Simulation summary

PBEsol ΔSCF on r2SCAN+rVV10 geometries run on bare RuAl(110), surface Ru atom (bonded to 6 Al and 4 Ru, and to 2 Cl of the adsorbate; 0.2 Å above the adsorbate-free surface's top heavy atom) beside reacted SOCl2 (split into OS (on Al and Ru) and 2 × Cl (on Al and Ru)), coverage 1.00 per nm² (remark: its lab check passed, but had no case like this; other products may be lower) finished: Ru 3d5/2 binding energy shift relative to the substrate peak = 0.17 eV